Calculated properties

Compound; Space group; Theory; Result
triclinic PdAs2F12; P-1, no. 2; r²SCAN+rVV10; "bulk modulus divided by modulus of rigidity 2.12; longitudinal speed of sound 2.86 km/s; transverse sound velocity 1.54 km/s; average sound velocity 1.72 km/s; characteristic Debye temperature Θ 219 K; theoretical minimum κ_L 0.61 W m⁻¹ K⁻¹"
NiIrGaAl; P4mm; r²SCAN; "Fermi-level DOS projected onto Ni 3d orbitals (per eV per Ni atom) 0.49; Fermi-level DOS projected onto Ir 5d orbitals (per eV per Ir atom) 0.39; Fermi-level DOS projected onto Ga 4s orbitals (per eV per Ga atom) 0.036; Fermi-level DOS projected onto Ga 4p orbitals (per eV per Ga atom) 0.18; Fermi-level DOS projected onto Al 3p orbitals (per eV per Al atom) 0.17"
tetragonal TiTaCuAu intermetallic; P4mm, no. 99; r²SCAN; "electron occupation of the 3d subshell per titanium atom 2.9; titanium 3d band centre (filled states only, Fermi level at zero) -2.07 eV; electron occupation of the 5d subshell per tantalum atom 4.1; tantalum 5d band centre (filled states only, Fermi level at zero) -2.40 eV; electron occupation of the 3d subshell per copper atom 9.6; copper 3d band centre (filled states only, Fermi level at zero) -3.67 eV"
orthorhombic Sc2Ir2Zn intermetallic; Immm, no. 71; r²SCAN; "average net Bader charge per Sc atom 1.63 e; average net Bader charge per Ir atom -1.70 e; average net Bader charge per Zn atom 0.13 e"